When ZrTi2NbSi8 [Pm] is calculated with PET-OMAD-S (machine-learned potential), the lowest zone-centre optic mode frequency (negative when imaginary) is 141.7 1/cm.
We ran DFT (PBE) on sodium orthovanadate [I-42m] ((001) plane strained biaxially by +2.4%) and found that its lowest zone-centre optic mode frequency (negative when imaginary) is 140.7 1/cm, its mean clamped-ion dielectric constant is 2.639, its polarization-averaged long-wavelength refractive index is 1.625 and its linear birefringence (e-ray index minus o-ray index) is -0.009.
When CuPt-ordered InGaAs2 [R3m] is calculated with DFT (PBE), the lowest zone-centre optic mode frequency (negative when imaginary) is 49.00 1/cm.
When HfPtP2Cl2 [P2/m] is calculated with MACE-MPA-0 (machine-learned potential), the lowest zone-centre optic mode frequency (negative when imaginary) is -172.1 1/cm.
We ran DFT (PBEsol) on InAl2PAs2 [I-4m2] (P = 2 GPa) and found that its lowest zone-centre optic mode frequency (negative when imaginary) is 58.82 1/cm.
We ran DFT-LDA on GaInAsSb [R3m] and found that its lowest zone-centre optic mode frequency (negative when imaginary) is 43.06 1/cm.
When willemite-II Si3N4 [I-43d] (-1% biaxial strain in the (001) plane) is calculated with DFT (PBEsol), the lowest zone-centre optic mode frequency (negative when imaginary) is 270.2 1/cm, the mean clamped-ion dielectric constant is 4.721, the polarization-averaged long-wavelength refractive index is 2.173 and the linear birefringence (e-ray index minus o-ray index) is 0.007. In the lab, unstrained Si3N4 (amorphous) shows an electronic permittivity of 4.2 and a refractive index of 2.02 (at 633 nm).
When PbCdSeTe [R3m] is calculated with DFT-LDA, the lowest zone-centre optic mode frequency (negative when imaginary) is 67.67 1/cm.
We ran r2SCAN meta-GGA on ordered In0.5Al0.5Sb [P3m1] ((0001) plane strained biaxially by +1%) and found that its lowest zone-centre optic mode frequency (negative when imaginary) is 40.41 1/cm.
When GeSb2S2Te2 [I-4m2] is calculated with PET-OMat-S (machine-learned potential), the lowest zone-centre optic mode frequency (negative when imaginary) is -184.4 1/cm.
When spinel magnesium gallate (P = 1.5 GPa) is calculated with DFT (PBEsol), the lowest zone-centre optic mode frequency (negative when imaginary) is 132.6 1/cm, the mean clamped-ion dielectric constant is 3.663, the polarization-averaged long-wavelength refractive index is 1.914 and the linear birefringence (e-ray index minus o-ray index) is 0.000. Experimentally, MgGa2O4 (spinel, Fd-3m) at ambient pressure has a refractive index of 2 (single crystal, at 300 nm, ellipsometry).
When Hg7SSe6 [Imm2] is calculated with Stillinger-Weber (force field), the lowest zone-centre optic mode frequency (negative when imaginary) is 28.63 1/cm.
We ran MACE-MPA-0+D3(BJ) (machine-learned potential) on InGaO3 II and found that its lowest zone-centre optic mode frequency (negative when imaginary) is 82.00 1/cm.
When CdHgSSe [P3m1] is calculated with Stillinger-Weber (force field), the lowest zone-centre optic mode frequency (negative when imaginary) is 64.85 1/cm.
When ZrSnSe4 [P-3m1] (on the lattice of ZrSnS4) is calculated with rVV10, the lowest zone-centre optic mode frequency (negative when imaginary) is 36.58 1/cm.
We ran PET-MAD-S 1.6 (machine-learned potential) on Be3Cd4SeTe6 [Cm] and found that its lowest zone-centre optic mode frequency (negative when imaginary) is 28.53 1/cm.
We ran DFT-LDA on a nanosheet of gallium(II) sulfide (+1.2% in-plane biaxial strain) and found that its lowest zone-centre optic mode frequency (negative when imaginary) is 68.84 1/cm.
When SrHfSb2Te2 [P4mm] is calculated with PET-OMAD-S+D3(BJ) (machine-learned potential), the lowest zone-centre optic mode frequency (negative when imaginary) is 72.65 1/cm.
We ran MACE-MPA-0 (machine-learned potential) on Mg2ZrGeO6 [R3] and found that its lowest zone-centre optic mode frequency (negative when imaginary) is 165.2 1/cm.
When SiGe [P3m1] (-0.75% uniaxial strain along [0001]) is calculated with GFN1-xTB (tight binding), the lowest zone-centre optic mode frequency (negative when imaginary) is 38.29 1/cm.
When hexagonal tungsten carbide is calculated with DFT (PBE), the lowest zone-centre optic mode frequency (negative when imaginary) is 564.6 1/cm.
When Na3Au intermetallic [Fm-3m] is calculated with DFT-LDA, the lowest zone-centre optic mode frequency (negative when imaginary) is 88.20 1/cm.
We ran PET-OMat-S (machine-learned potential) on Au2CuSn [P-6m2] (remark: doubtful: it relaxed to a cell whose proportions differ from the given one's by over 8%) and found that its lowest zone-centre optic mode frequency (negative when imaginary) is 63.95 1/cm.
We ran DFT-LDA on GaAlP2 [P3m1] and found that its lowest zone-centre optic mode frequency (negative when imaginary) is 67.10 1/cm.